Computed values

With PBEsol, we obtain for a 4-atom W cluster on the bare TiC(100) surface (lowest total energy among the structures sampled, no cluster-surface reaction) (remark: the same calculation in r2SCAN+rVV10 missed its lab check; rests on an intact structure that is metastable against reacting with the surface) a binding energy of one atom to the rest of the adsorbed cluster, relative to an isolated adatom (positive if bound) of 2.87 eV.

With r²SCAN+rVV10, we obtain for a 6-atom W cluster on bare β-Si3N4(0001) (lowest total energy among the structures sampled, no cluster-surface reaction) (remark: this method missed its lab check; an atom lies within the surface; rests on an intact structure that is metastable against reacting with the surface; the surface is metastable, as it has a lower form) a binding energy of one atom to the rest of the adsorbed cluster, relative to an isolated adatom (positive if bound) of -0.62 eV.

Calculations on a 4-atom Rh cluster on bare β-Mo2N(001) (lowest total energy among the structures sampled, no cluster-surface reaction) with PBEsol (remark: the same calculation in r2SCAN+rVV10 missed its lab check; rests on an intact structure that is metastable against reacting with the surface) yield a binding energy of one atom to the rest of the adsorbed cluster, relative to an isolated adatom (positive if bound) of 0.42 eV and an energy cost of dividing into two surface-bound clusters with 2 and 2 atoms of 1.41 eV.

With RPBE, we obtain for 6-atom platinum cluster on the (111) surface of silver (lowest total energy among the structures sampled, no cluster-surface reaction) (remark: the same calculation in r2SCAN+rVV10 missed its lab check; a larger cell may hold a lower, longer shape; rests on an intact structure that is metastable against reacting with the surface; the program warned about an electronic state) a binding energy of one atom to the rest of the adsorbed cluster, relative to an isolated adatom (positive if bound) of 1.45 eV.

With PBEsol, we obtain for a 6-atom Au cluster on bare TiN(111), ending in Ti (lowest form found, unreacted with the surface) (remark: the same calculation in r2SCAN+rVV10 missed its lab check; includes a change of the slab's own moment; a larger cell may hold a lower, longer shape; the program warned about an electronic state; the slab's magnetism may be an artefact) a binding energy of one atom to the rest of the adsorbed cluster, relative to an isolated adatom (positive if bound) of 0.16 eV.

With r²SCAN+rVV10, we obtain for a 6-atom Sb cluster on Mo(110) (lowest form found, unreacted with the surface) (remark: this method missed its lab check; a larger cell may hold a lower, longer shape) a binding energy of one atom to the rest of the adsorbed cluster, relative to an isolated adatom (positive if bound) of -0.14 eV.

With r²SCAN+rVV10, we obtain for W_6 cluster supported on a MoS2 monolayer (lowest total energy among the structures sampled, no cluster-surface reaction) (remark: this method missed its lab check; rests on an intact structure that is metastable against reacting with the surface; the program warned about an electronic state) a binding energy of one atom to the rest of the adsorbed cluster, relative to an isolated adatom (positive if bound) of 4.81 eV.

With PBEsol, we obtain for Ru_6 cluster on graphene (lowest total energy among the structures sampled, no cluster-surface reaction) (remark: the same calculation in r2SCAN+rVV10 missed its lab check; the program warned about an electronic state) a binding energy of one atom to the rest of the adsorbed cluster, relative to an isolated adatom (positive if bound) of 3.00 eV.

Calculations on the Ru4 cluster on a (101)-oriented α-cristobalite SiO2 substrate with NH2 at an areal density of 4.9 nm⁻² (lowest total energy among the structures sampled, no cluster-surface reaction) with rev-vdW-DF2 (remark: the same calculation in r2SCAN+rVV10 missed its lab check; may include a change of the surface itself; an atom lies within the surface; includes the cost of raising sunken adatoms to the surface; rests on an intact structure that is metastable against reacting with the surface; the surface is metastable, as it has a lower form; the flat form isn't level) yield a binding energy of one atom to the rest of the adsorbed cluster, relative to an isolated adatom (positive if bound) of 2.83 eV.

Calculations on W_3 on bare Si(100)-p(2×2) featuring buckled surface dimers, no passivation (lowest total energy among the structures sampled, no cluster-surface reaction) with rev-vdW-DF2 (remark: the same calculation in r2SCAN+rVV10 missed its lab check; may include a change of the surface itself; an atom lies within the surface; rests on an intact structure that is metastable against reacting with the surface; a cluster reacted with the surface in this method; the flat form isn't level) yield a binding energy of one atom to the rest of the adsorbed cluster, relative to an isolated adatom (positive if bound) of 1.32 eV.